First-principles data

formula & space group & theory & result \\
\hline
ordered Sc₀.₈Ga₀.₂N & Immm & DFT (r2SCAN) & average volume per atom 11.0 A^3/atom \\
CdHgZnTe₃ & P3m1 & Stillinger-Weber (force field) & G_Hill 17.92 GPa; polycrystalline Young's modulus (Hill) 47.64 GPa; elastic stiffness c11 76.82 GPa; elastic stiffness c12 35.68 GPa; elastic stiffness c13 30.86 GPa; elastic stiffness c33 70.67 GPa \\